- nitratine (NaNO3) in R-3c, +1% uniaxial strain along [11-20], other dimensions held: DFT (PBEsol) elastic strain energy 0.010 meV/atom, uniaxial stress σ (positive in tension) 0.612 GPa
- AuAg8In2Sb in Amm2, +0.8% biaxial strain in the (001) plane: MACE-MPA-0 (machine-learned potential) elastic strain energy 0.628 meV/atom, direction-averaged in-plane stress σ$_{ip}$ (positive for tension) 0.645 GPa
- ordered W$_{0.25}$Mo$_{0.75}$ in Cmmm, -4.5% [010] uniaxial strain, lateral dimensions fixed: PET-OMAD-S (machine-learned potential) elastic strain energy 42.51 meV/atom, uniaxial stress σ (positive in tension) -20.60 GPa
- PdAu3 in I4/mmm, +0.75% uniaxial strain along [001]: PET-OMat-S (machine-learned potential) elastic strain energy 0.104 meV/atom, uniaxial stress σ (positive in tension) 0.257 GPa
- Ba2HfZrO6 in P4/mmm, +1.5% uniaxial strain along [100]: PET-OMat-S (machine-learned potential) elastic strain energy 2.435 meV/atom, uniaxial stress σ (positive in tension) 3.434 GPa
- ZrTa2C3 in P21/m, -0.5% uniaxial strain along [001]: SevenNet-0 (machine-learned potential) elastic strain energy 0.234 meV/atom, uniaxial stress σ (positive in tension) -1.268 GPa
- PbSnSSe in Pmm2, -4.5% uniaxial strain along [001]: PET-OMat-S (machine-learned potential) elastic strain energy 5.621 meV/atom, uniaxial stress σ (positive in tension) -1.417 GPa
- Al3 As1 P1 Sb1 in P3m1, biaxial ε$_{∥}$ = -1.5%, (0001) plane: r2SCAN meta-GGA elastic strain energy 5.496 meV/atom, direction-averaged in-plane stress σ$_{ip}$ (positive for tension) -2.481 GPa
- AlF3 in Pm-3m, +1% biaxial strain in the (001) plane: DFT-LDA elastic strain energy 2.525 meV/atom, direction-averaged in-plane stress σ$_{ip}$ (positive for tension) 3.547 GPa
- Hf1 S2 Se2 Sn1, 2D sheet, uniaxial strain ε$_{yy}$ = -2%, y in-plane and ⊥ shortest lattice vector: PET-OMAD-S (machine-learned potential) elastic strain energy 2.628 meV/atom, uniaxial stress as force per unit width (positive for tension) -1.087 N/m
- beta-quartz silica, uniaxial strain ε = -0.75% along [1$\bar{1}$00]: BKS (force field) elastic strain energy 0.325 meV/atom, uniaxial stress σ (positive in tension) -0.993 GPa
- Mn$_{3}$GaN (manganese gallium nitride) in Pm$\bar{3}$m, biaxial ε$_{∥}$ = +0.5%, (001) plane: MACE-MPA-0 (machine-learned potential) elastic strain energy 0.427 meV/atom, direction-averaged in-plane stress σ$_{ip}$ (positive for tension) 1.236 GPa
- As1 H1 Sr2 in P4/mmm, biaxial ε$_{∥}$ = -3%, (001) plane: DFT (PBE) elastic strain energy 16.73 meV/atom, direction-averaged in-plane stress σ$_{ip}$ (positive for tension) -3.482 GPa
- cubic magnesium peroxide, +1% equibiaxial strain in (110), other strain components zero: DFT (PBE) elastic strain energy 1.850 meV/atom, direction-averaged in-plane stress σ$_{ip}$ (positive for tension) 2.946 GPa
- Al1 O4 Sc1 Zn1 in R3m, +2% equibiaxial strain in (0001), other strain components zero: PET-OMAD-S (machine-learned potential) elastic strain energy 10.53 meV/atom, direction-averaged in-plane stress σ$_{ip}$ (positive for tension) 7.460 GPa
- 2H-tin disulfide in P$\bar{3}$m1, biaxial ε$_{∥}$ = -3.6%, (0001) plane: revPBE+D3(BJ) elastic strain energy 28.52 meV/atom, direction-averaged in-plane stress σ$_{ip}$ (positive for tension) -6.269 GPa